gaseous VO(OiPr)3⁻, doublet, anion of: triisopropoxooxovanadium / ωB97X-D3(BJ) / shortest V-O distance (center to ligand): 1.603 Å / longest V-O distance (center to ligand): 1.883 Å / smallest O-V-O angle: 97 degrees / largest O-V-O angle: 117 degrees
gaseous VO(OH)2, name: dihydroxooxovanadium / ωB97X-D3(BJ) / shortest V-O distance (center to ligand): 1.565 Å / longest V-O distance (center to ligand): 1.785 Å / smallest O-V-O angle: 119 degrees / largest O-V-O angle: 121 degrees
gaseous [V(OiPr)4]2 / PBE0-D3(BJ) (remark: a ground state's spin is unsure) / shortest V-O distance (centre to ligand): 1.763 Å / longest V-O distance (centre to ligand): 2.123 Å / intrinsic atomic orbital charge on the central V: 1.51 e / Bader charge on the central V: 2.20 e / distance between the two central atoms: 3.181 Å
gaseous VO(OiPr)⁻, quartet, anion of: isopropoxooxovanadium / ωB97X-D3(BJ) / shortest V-O distance (center to ligand): 1.639 Å / longest V-O distance (center to ligand): 1.893 Å / O-V-O angle: 140 degrees